PBEsol ΔSCF on r2SCAN+rVV10 geometries predicts that a Bi atom (bonded to 3 Cl) of gaseous bismuth trichloride (BiCl3) (isolated molecule) (remark: its lab check passed, but lacked some of these elements; its calibration, in a metal, may not carry over) has a core-level Bi 4f7/2 binding energy (from the vacuum level, calibrated to one measured line) of 166.58 eV.